DFT results

intermetallic NiRuAl3 (space group Cmme, no. 67), 2/2 superlattice by PET-OMat-S (machine-learned potential) => V/N 13.4 A^3/atom
RuPSe (space group P21/c, no. 14) by r2SCAN => hole effective mass (harmonic mean over directions) 0.578 m0
intermetallic WCr5 (space group Cmmm, no. 65) by r2SCAN+rVV10 => near-Fermi-level density of states (DOS, window half-width ≈ 0.4 eV) 0.652 states/eV per atom
intermetallic Ti2W4MnCo (space group P-4m2, no. 115), 1/1 superlattice by LDA => near-Fermi-level density of states (DOS, window half-width ≈ 0.4 eV) 0.827 states/eV per atom, highest spin magnetic moment among all atomic sites 0.000 μB